First-principles data

We ran DFT-r2SCAN on a single H trapped at an O vacancy in amorphous In–Nb–O with an In:Nb cation ratio of 5:1 (electron chemical potential at the CBM, 6 sampled sites that can bind excess electrons) (remark: a learned potential made the glass; not checked against measurements; single trapped electrons weren't searched, and may be lower in hybrids) and found that its proportion of sites with equilibrium charge state +1 is 100 %. We ran HISS on a-In-Hf-Zn-O (In:Hf:Zn = 3:1:2) containing an H_i defect (electron chemical potential at the CBM, 18 sampled sites that can bind excess electrons) (remark: a learned potential made the glass; not checked against measurements) and found that its proportion of sites with equilibrium charge state +1 is 72 % and its proportion of sites with equilibrium charge state -1 is 28 %. We ran HSE06 (relaxed in HSE06) on H at an interstitial site in a-SnO₂ (electron chemical potential at the CBM, 16 sampled sites that can bind excess electrons) (remark: a learned potential made the glass; not checked against measurements) and found that its proportion of sites with equilibrium charge state +1 is 100 %.